Computed values

non-crystalline In-Ga oxide of metal composition In:Ga = 1:1, Ga atom (bonded to 5 O; 3.76 Å from the defect) at interstitial H (charge -1; as H on metal; nearest metals Ga at 1.6 Å, In at 1.8 Å, Ga at 3.3 Å, In at 3.3 Å and In at 3.5 Å) by HSE06 on r2SCAN geometries (remark: such values missed their lab check; a learned potential made the glass; usually not the lowest form at this charge; includes a lasting rearrangement of the glass) -> gallium-71 quadrupolar coupling C_Q -21.0 MHz
polar orthorhombic ZrO2 (space group 29) with cation-site Y at 6.25% and compensating O vacancies on 1.56% of the O sublattice, (001) film, -3% biaxial strain, Zr30Y2O63 SQS cell, homogeneous polarization switching via the tetragonal phase by r2SCAN+rVV10 -> mean distance moved by the anions relative to the cations 0.567 Å, effective charge of an anion over its travel -2.08 e
the reaction Ru(cymene)* + O* → Ru* + cyclo[C(CH(CH3)2)CH(O)CHC(CH3)CHCH]* on Ru(0001), cymene: p-cymene by r2SCAN+rVV10//rev-vdW-DF2 (remark: the same calculation in rev-vdW-DF2 missed its lab check; the saddle is only one stage's, and another may be higher; DFT didn't follow the whole path) -> energy barrier measured from the isolated adsorbed reactants 2.17 eV
clean molybdenum (110) surface, reaction MoO2Cl2 → MoOCl2* + O* at a full inhibitor layer of pyrrole (bound by pyrrole → C4H4N* + ½ H2; 4.6 per nm²), cell footprint 1.54 nm² by r2SCAN+rVV10 (remark: not checked against measurements; from a constrained structure, not a true saddle; the inhibitors move aside, over an unknown barrier; the top may be a constrained point on the way into the layer) -> apparent activation energy relative to the separated reactants -0.52 eV, change in transition-state energy on inhibition, inhibited minus uninhibited, most favourable site on each surface 4.64 eV
PCl3 on 1 ML H-capped Si(111) (one H atop each top Si), adsorbed as the whole molecule, 0.87 per square nanometre by r2SCAN+rVV10 -> Q_Bader(adsorbate), net -0.03 e, vacuum level shift upon adsorption 0.21 eV
the aqueous oxidation of the Ge-Si bond of GeH(SiH3)F-SiH3 (a cluster model of SiGe) by HO2⁻, 3 further explicit waters, etchant at 1 mol/L, multistep oxidation by ωB97M-V/SMD//B3LYP-D4 (remark: this method missed its lab check) -> Gibbs free energy of association of the separated reactants into the reactant complex at 25 °C 11.0 kJ/mol, G_rel of the 1st intermediate (adduct, T = 25 °C, referenced to separated reactants) 14.9 kJ/mol, Gibbs energy of the second intermediate relative to the separated reactants (with the bond whole, 25 °C) 3.9 kJ/mol, Gibbs energy of the third transition state relative to the separated reactants (Ge-O forms, Ge-Si breaks, O-O breaks and H transfer, 25 °C) 22.9 kJ/mol, ΔGPC relative to isolated reactants (T = 25 °C) -466.4 kJ/mol
a-InGaZnO4 (low density, 5.53 g/cc), hydroxyl's O at interstitial H (charge +1) by r2SCAN with a full core hole (remark: such values missed their lab check; a learned potential made the glass; some sites aren't minima in HSE06; some sites include a lasting rearrangement of the glass) -> max E_centroid across 16 sites for O K-edge XAS (528–548 eV, 1 eV broadening, calibrated on the measured ZnO peak) 539.83 eV, dispersion (1 s.d.) of oxygen K-edge X-ray absorption centroids across 16 sites 0.20 eV, E_onset(defect) − E_onset(defect-free) for the O K edge of the same atom, averaged over 16 sites 1.64 eV, lowest value over 16 sites of the oxygen K-edge X-ray absorption onset shift, referenced to the same atom without the defect 1.14 eV, O K-edge XANES onset shift vs. the same atom without the defect (max of 16 sites) 2.37 eV, 1σ width of the distribution of O K-edge absorption onset shifts over 16 sites 0.30 eV
the reaction AlF* + H* → Al* + HF* on Al/Ni-terminated NiAl(110) by r2SCAN+rVV10//rev-vdW-DF2 (remark: this method puts whole depositions too far uphill) -> energy change of the surface reaction, each species adsorbed on its own 2.72 eV
single gas-phase pair of neutral Li and Xe atoms, lowest electronic state found, head-on collision, vs. center-of-mass energy by scalar-relativistic MP2 (remark: not checked against measurements) -> distance of closest approach r0 at E = 1 eV 2.145 Å, distance of closest approach r0 at E = 3 eV 1.822 Å, distance of closest approach r0 at E = 10 eV 1.472 Å, distance of closest approach r0 at E = 30 eV 1.136 Å, distance of closest approach r0 at E = 100 eV 0.794 Å, distance of closest approach r0 at E = 300 eV 0.555 Å
zircon-type hafnium silicate, lanthanum incorporated on the hafnium sublattice by DFT (r2SCAN) -> dNN(La–O) at q = -1 2.30 Å, La off-site displacement, q = -1 0.00 Å
Co/Si-terminated CoSi(100) with adsorbed CH3CH2CH2CH3 by optB88-vdW//rev-vdW-DF2 (remark: the same calculation in rev-vdW-DF2 missed its lab check) -> adsorption energy, with more negative values meaning stronger binding -0.64 eV, reaction energy of formation from gaseous CH4 and gaseous H2 1.32 eV
pseudomorphic Mg on Hf(0001) by rev-vdW-DF2 (remark: the same calculation in r2SCAN+rVV10 missed its lab check on wetting) -> energy change per atom on transferring metal from its unstrained bulk to monolayer 1 (negative when it wets) -0.45 eV, energy cost per atom of growing monolayer 2 from strain-free bulk metal -0.10 eV, energy cost per atom of growing monolayer 3 from strain-free bulk metal -0.05 eV, change in surface energy on adding the first monolayer, relative to the bulk metal -0.82 J/m^2, Eb per atom at 1 ML vs. free atoms (positive = bound) 1.82 eV, energy per atom to bury the first monolayer beneath the top substrate layer 0.92 eV
an isolated pair of neutral Ni and Pd atoms, lowest electronic state found, relative to the separate atoms by scalar-relativistic CCSD(T) (remark: not checked against measurements) -> interaction energy ΔE_int at 0.7 Å 571.8 eV, interaction energy ΔE_int at 0.8 Å 332.5 eV, interaction energy ΔE_int at 0.9 Å 202.2 eV, interaction energy ΔE_int at 1 Å 125.4 eV, interaction energy ΔE_int at 1.1 Å 78.35 eV, interaction energy ΔE_int at 1.2 Å 48.49 eV
β-silicon nitride, carbon incorporated on the silicon sublattice, q = +1, point group Cs by RPBE at r2SCAN's lattice -> ⟨d(C–N)⟩ over 3 N neighbors of the defect C 1.402 Å
cubic yttrium oxide, calcium incorporated on the yttrium sublattice, Wyckoff 8a site, 6-fold coordinated by O, mean neighbour distance 2.28 Å by DFT (r2SCAN) -> dNN(Ca–O) at q = 0 2.30 Å, Ca off-site displacement, q = 0 0.08 Å
dissociative electron ionisation of an isolated AlH2(CF3) molecule into AlH2⁺, neutral CF3 and 2 outgoing electrons by PBE0-D3(BJ)//ωB97X-D3(BJ) (remark: not checked against measurements) -> minimum energy thermochemically required for the reaction at 0 K 10.37 eV
the reaction SiH3N(CH3)2* → N(CH3)2* + SiH3* on Si-terminated tetragonal MoSi2(112) precovered with 12.1 O per nm², 1.24 nm² cell by optB88-vdW//rev-vdW-DF2 (remark: the same calculation in rev-vdW-DF2 missed its lab check on clean surfaces' barriers; the surface itself rearranges; the layer has a lower arrangement that the search missed; may include a further rebuilding of the surface) -> activation barrier relative to the adsorbed reactant 1.29 eV
alpha-cristobalite SiO2 (101) surface carrying 4.9 × 10¹⁴ single silanols/cm², band of the symmetric Si-O stretch of O bonded to C and Si (mixed with the motion of the slab's own bonds; the lower in wavenumber of 2 such; one mode per cell) at the reacting site after the step O-H* + SiPh(OMe)3 → O-SiPh(OMe)2* + MeOH, cell covering 1.6 square nanometres by r2SCAN+rVV10 (remark: the product may have lower forms; less sure, as it couples to atoms that were held) -> proportion of the band due to the named motion 13 %
amorphous-phase Ga2O3, O atom (of a hydroxyl; neighbours Ga at 1.87 Å (which has 4 O), Ga at 1.89 Å (4 O); H at 0.975 Å; 0.98 Å from the defect) at an O vacancy holding two H (charge +2; as one H on metal and a hydroxyl; the missing O was bonded to 3 Ga; nearest metals Ga at 1.8 Å, Ga at 1.9 Å, Ga at 2.4 Å, Ga at 3.1 Å and Ga at 3.5 Å) by LAK ΔSCF on r2SCAN geometries (remark: a learned potential made the glass; without the cell's charged background, about 0.2 eV higher per unit of positive charge) -> XPS chemical shift ΔEb of the O 1s level relative to its mean in the defect-free film 1.18 eV
4H-silicon carbide in P6_3mc, magnesium incorporated on the silicon sublattice, at the k site of Si, total magnetic moment 3 μ_B for q = +1 and 2 μ_B for q = 0 by HISS (remark: such values missed their lab check) -> photoluminescence linewidth at 0 K for recombination of a conduction-band electron with the defect in charge state +1 0.44 eV
Hf0.5Zr0.5O2/SiO2/Si(001), mean line of the regular Hf atoms inside the amorphous Hf0.5Zr0.5O2 in a stack by PBEsol on HSE06 geometries (remark: one small model of the interface; the frozen core made Hf's shifts 21% too large in test molecules) -> 1σ site-to-site variation in initial-state ΔBE(Hf 4f) 0.22 eV
aluminum in Fm-3m, migration of a substitutional Zr impurity atom into a neighboring V_Al, hop length 2.83 Å, hop vector (0, 0.5, 0.5) in units of the lattice vectors a, b, c by DFT (r2SCAN) (remark: not checked against measurements) -> energy barrier Eb 1.03 eV
H elimination from adsorbed cyclo[CH2CH2CH2CH2CH2] to adsorbed cyclo[CH2CH2CH2CH2CH] plus adsorbed H on the Al-terminated RuAl(100) surface by optB88-vdW//rev-vdW-DF2 (remark: not checked against measurements) -> energy change of the surface reaction, each species adsorbed on its own -0.05 eV
SiBrI3 adsorbed on Si-terminated TiSi(210) (axes b < c < a) by r2SCAN+rVV10//rev-vdW-DF2 (remark: the same calculation in rev-vdW-DF2 missed its lab check on binding energies; an adsorbate has partly split; some starts fell apart, so it may be short-lived) -> ΔG_ads (harmonic approximation, 200 °C, 10 Pa) -0.89 eV, ΔG_ads (harmonic approximation, 300 °C, 10 Pa) -0.63 eV, ΔG_ads (harmonic approximation, 400 °C, 10 Pa) -0.38 eV
the gas-phase dissociative electron attachment e⁻ + CFI → CI⁻ + F by ωB97M-V//ωB97X-D3(BJ) (remark: not checked against measurements) -> minimum energy thermochemically required for the reaction at 0 K 3.28 eV
Cu2O in Pn-3m, Cl on O's site, charge +1, atom: O with 4 Cu at 1.83 to 1.84 Å, 3.6 Å from the defect by HSE06 ΔSCF on r2SCAN geometries (remark: such values missed their lab check) -> O 1s BE shift vs. pristine crystal 0.60 eV
the aqueous cleavage of the Ge-O bond of Ge(OH)3-OGeH3 (a cluster model of GeO2) by acid hydrolysis with H3O⁺, 3 further explicit waters, etchant at 1 mol/L, an alternative to the lowest path found, associative path by r2SCAN-D4/SMD//B3LYP-D4 (remark: this method missed its lab check; probably too high, as the hydronium must stay beside the bond) -> Gibbs free energy barrier at 25 °C (largest rise from the reactants or any preceding minimum) 48.6 kJ/mol
amorphous In-Ga-Zn-O (In:Ga:Zn = 1:3:6), Zn atom (bonded to 4 O at 1.97 to 2.06 Å), no defects, quench #1 by LAK on r2SCAN geometries (remark: such values missed their lab check; a learned potential made the glass) -> ⁶⁷Zn quadrupole coupling C_Q (eQV_zz/h) 22.9 MHz
wurtzite aluminum nitride in P6_3mc, complex formed by an aluminum monovacancy and a nitrogen monovacancy, charge +1, spin 1/2, about C1 symmetry, nucleus: Al with 4 N at 1.87 to 1.90 Å, 1.87 Å from the atom with the most spin by r2SCAN on HSE06 geometries (remark: the isotropic part lacks core polarization) -> a_iso(²⁷Al) -28.0 MHz, ²⁷Al anisotropic hyperfine constant b (A∥ = a + 2b) 0.71 MHz
substitutional Co on Si sites at the (110) twin boundary of MnP-type NiSi, replacing Si at the most open boundary site, coverage of one solute atom per 0.68 nm² by DFT (r2SCAN) (remark: not checked against measurements) -> segregation energy relative to a substitutional site in bulk NiSi (negative = favorable segregation) -0.02 eV
aqueous Ge-Sn scission with F⁻ as the etching species (Ge(OH)3-SnH3 cluster for GeSn), 3 extra explicit H2O, [etchant] = 1 M, associative pathway by ωB97M-V/SMD//B3LYP-D4 (remark: this method missed its lab check) -> gas-phase electronic contribution to ΔG‡ at 25 °C -98.6 kJ/mol, continuum solvation term of the activation Gibbs energy ΔG‡ at 25 °C 140.1 kJ/mol, zero-point correction to the Gibbs free energy barrier at 25 °C 1.3 kJ/mol, thermal enthalpy component of the free energy barrier at 25 °C -7.0 kJ/mol, −TΔ‡S (25 °C) 72.3 kJ/mol
α-Al2O3 in R-3c, C on O's site next to a vacancy of O, charge -1, spin 1/2, about C1 symmetry, nucleus: Al with 4 O at 1.82 to 2.04 Å and 1 C at 1.88 Å, 3.63 Å from the atom with the most spin by r2SCAN on HSE06 geometries -> e²qQ/h of ²⁷Al -17.3 MHz, N↑ − N↓ in the atom's Voronoi cell 0.024 electrons